Calculated properties

Q: What does hybrid DFT (HSE06) give for La3Al2 (space group P4/mbm)?
A: The energy of formation is -0.3 eV per atom.

Q: What does PBEsol+D3 give for rhombohedral Cs4RbCuSb2 (space group R-3m) (remark: doubtful: it includes the strain energy of another functional's geometry)?
A: The energy of formation is -0.4 eV per atom.

Q: What does DFT (r2SCAN) give for Rb2PdF3Cl (space group Amm2)?
A: The energy of formation is -2.2 eV per atom.

Q: What does mBEEF give for ZrUS2Se2 (space group Pmn21) (remark: doubtful: it includes the strain energy of another functional's geometry)?
A: The energy of formation is -1.2 eV per atom.

Task: estimate the vdW-DF3-opt2 result for tetragonal In4AlSb5 (space group I-4m2).
Answer: energy of formation -0.1 eV per atom

Q: What does hybrid DFT (HSE06) give for tetragonal In2GaTe2Se (space group I4mm) (remark: doubtful: it includes the strain energy of another functional's geometry)?
A: The energy of formation is -0.3 eV per atom.

Task: estimate the DFT-LDA result for cubic Y2PdGa (space group Fm-3m).
Answer: energy of formation -0.7 eV per atom

Q: What does DFT-LDA give for monoclinic MgZn3O4 (space group P2_1/m) (remark: doubtful: it includes the strain energy of another functional's geometry)?
A: The energy of formation is -2.0 eV per atom.